Computed values

compound  case  functional  remark  result
an O vacancy near the interface of amorphous HfO2 on amorphous Al2O3  3.0 Å into the amorphous HfO2 from interface 1, at a site bonded to 3 Hf  HSE06 hybrid DFT  one site in one model  net spin magnetic moment in charge state 0 0.00 μB; minimum hafnium–hafnium separation across the vacancy in the 0 charge state 3.17 Å
rearranged form of amorphous SiO2 with F  one impact of a neutral 25 eV Xe atom, incident along the normal, aimed at a point 0.1 Å from the highest Si atom, on a line that passes 0.89 Å from F 0.8 Å above the top and 0.10 Å from Si 0.4 Å below the top, slab at 0 K, depths below the host's highest atom, negative above it  r²SCAN molecular dynamics  the total energy wasn't well conserved; one trajectory, not a mean; a learned potential made the glass  projectile kinetic energy at 1.3 fs 25.01 eV; projectile kinetic energy at 11.6 fs 24.92 eV; projectile kinetic energy at 22.4 fs 24.07 eV; projectile kinetic energy at 33.6 fs 20.06 eV; projectile kinetic energy at 46.3 fs 14.46 eV; projectile kinetic energy at 62.8 fs 6.74 eV
hydroxylated hexagonal La2O3(0001) surface with 10.0 OH/nm²  band of the O-H stretch of OH bonded to three La (the higher in wavenumber of 2 such; one mode per cell) at the reacting site before the step O-H* + O-HfCl3* → (O)2HfCl2* + HCl (earlier: HfCl4 binds at O-H and loses Cl as HCl), 1.2 nm² surface cell  r²SCAN+rVV10  not checked against measurements; one of several forms of this termination  IR intensity per cell with the field normal to the surface 11 km/mol
bare Mo(110)  band of the antisymmetric Mo-O stretch of OH bonded to three Mo (one mode per cell) at the reacting site after the step H2O → OH* + H* (H2O dissociates at a bond to H), 1.1 nm² cell  rev-vdW-DF2  the product may have lower forms  d_avg of the bonds involved in the stretching mode 2.199 Å